First-principles data

Calculations on an undercoordinated Si atom with three O neighbours near the interface in model 2 of SiO2 on Si(001) (2.6 Å into the amorphous SiO2 from interface 1, total charge 0, reaction: Si-H + HF → Si-F + H2) with HISS (remark: one path at one site in one model; not checked against measurements) yield an activation energy of the forward reaction of 1.71 eV, a reverse barrier of 2.90 eV and an energy of the final state relative to the initial state of -1.19 eV.